DFT results

Compound  Symmetry  Case  Method  Remark  Result  expt.
Ag2GeTe3  Cmc21  -  HSE06  -  theoretical band gap 0.71 eV  Ag2GeTe3 (phase not stated): band gap 0.25 eV (electrical)
PtPdF5  C2/c, no. 15  neutral Pt_Pd, 28-atom host supercell, chemical potentials taken from the elemental phases  PET-OMat-S (machine-learned potential)  -  formation energy 0.73 eV  -
BaNiZnAs2  I-4m2  (100) surface, 4.1 Å film  vdW-DF3-opt1  doubtful: it includes the strain energy of another functional's geometry  surface energy 0.79 J/m²  -
Ti5O  C2/c, no. 15  neutral V_Ti (site 1 of 3), 36 atoms per supercell  r2SCAN  -  mean outward shift of the defect site's first shell of neighbours 0.050 Å; largest shift of a host atom 0.080 Å  -